Computed values

* Ta4BC3 in Cmcm, No. 63: PBEsol ρ 14.50 g cm⁻³, DOS(EF) 0.29 per eV per atom
* C3N4 in Cmcm: r²SCAN+rVV10 ρ 2.28 g cm⁻³, energy above the convex hull of competing phases 285 meV/atom, cohesive energy (E_coh) 5.79 eV atom⁻¹; vs observed: C3N4 (cubic (c-C3N4), primitive): density = 2.62 g/cm³ (X-ray density, recovered to ambient, X-ray diffraction)
* HfRu2Be in Fm-3m, No. 225: r²SCAN ρ 11.54 g cm⁻³, energy above the convex hull of competing phases 260 meV/atom, DOS(EF) 0.93 per eV per atom
* ThIr2Ge2 in P4/nmm: r²SCAN ρ 13.78 g cm⁻³, energy above the convex hull of competing phases -79 meV/atom, cohesive energy (E_coh) 6.48 eV atom⁻¹, DOS(EF) 0.55 per eV per atom
* LiBiCl4 in P21/c, No. 14: r²SCAN+rVV10 ρ 3.93 g cm⁻³, energy above the convex hull of competing phases 35 meV/atom, cohesive energy (E_coh) 3.06 eV atom⁻¹
* KTe3 in C2/m: r²SCAN+rVV10 ρ 4.31 g cm⁻³, cohesive energy (E_coh) 2.56 eV atom⁻¹, DOS(EF) 0.437 per eV per atom
* Sc2HfZrN4 in P4/mmm, No. 123: r²SCAN ρ 7.47 g cm⁻³, energy above the convex hull of competing phases 4 meV/atom, cohesive energy (E_coh) 7.02 eV atom⁻¹, DOS(EF) 0.21 per eV per atom
* ThIrSi in P-6m2, No. 187: r²SCAN ρ 12.00 g cm⁻³, cohesive energy (E_coh) 6.95 eV atom⁻¹, DOS(EF) 0.827 per eV per atom
* RbTlBr4 in I41/a, No. 88: r²SCAN ρ 4.31 g cm⁻³, energy above the convex hull of competing phases 7 meV/atom, cohesive energy (E_coh) 2.46 eV atom⁻¹
* PrB2C2 in I4/mcm: r²SCAN ρ 5.47 g cm⁻³, energy above the convex hull of competing phases 8 meV/atom, DOS(EF) 0.16 per eV per atom
* Zr2TiTaP2 in Immm, No. 71: r²SCAN ρ 7.78 g cm⁻³, energy above the convex hull of competing phases 26 meV/atom, cohesive energy (E_coh) 6.31 eV atom⁻¹, DOS(EF) 0.40 per eV per atom
* RbSbS2 in C2/c, No. 15: r²SCAN+rVV10 ρ 3.56 g cm⁻³, energy above the convex hull of competing phases 15 meV/atom, cohesive energy (E_coh) 3.30 eV atom⁻¹
* CsIF in I4/mmm: r²SCAN+rVV10 ρ 4.66 g cm⁻³, energy above the convex hull of competing phases 6 meV/atom, cohesive energy (E_coh) 3.01 eV atom⁻¹
* thallium lead trichloride in Cmcm, No. 63: r²SCAN+rVV10 ρ 5.74 g cm⁻³, energy above the convex hull of competing phases 32 meV/atom, cohesive energy (E_coh) 3.22 eV atom⁻¹
* KNaHg2F6 in R3: r²SCAN+rVV10 ρ 6.00 g cm⁻³, cohesive energy (E_coh) 3.05 eV atom⁻¹
* Ti2O3S in C2/m, No. 12: r²SCAN ρ 3.36 g cm⁻³, energy above the convex hull of competing phases 32 meV/atom, cohesive energy (E_coh) 6.31 eV atom⁻¹